Formula & Space group & Case & Theory & Remark & Theoretical band gap [eV] & lab value \\
\hline
Sn₆Ge₇Pb₃ & Pm & - & TASK & - & 0.00 & - \\
Cs₂SiF₆ & Fm3̄m & - & HSE06 & - & 9.39 & - \\
ZrRhPdCo & Pmmm & - & r2SCAN+SOC & - & 0.00 & - \\
LaFCl₂ & R3m & +1% [11̄00] uniaxial strain & B3LYP & - & 6.33 & - \\
Pb₄CdS₅ & I4/mmm & - & r²SCAN & - & 0.88 & - \\
VI3 & - & sheet & r2SCAN+rVV10 & doubtful: the cells may be in different spin or electronic states, so their differences needn't come from the stated change & 0.00 & - \\
Ni5Co2Sn & I4/mmm & at 5 GPa & HSE03 & - & 0.00 & - \\
Cs₂SiS₃ & C2/m & - & BLYP & - & 3.01 & - \\
ordered PbSn₃Se₃.₅S₀.₅ & Cm & - & MS0 & - & 0.58 & - \\
beta-PbO₂ & P4₂/mnm & - & WC & - & 0.00 & optical gap = 1.7 eV (β) \\
Mg₂Sn₂PbTe₅ & I4mm & +3% [110] uniaxial strain, lateral dimensions fixed & HSE06 & - & 0.74 & - \\
IF₅ & Cmc2₁ & under an applied pressure of 3 GPa & GW (G0W0@r2SCAN) & - & 8.13 & - \\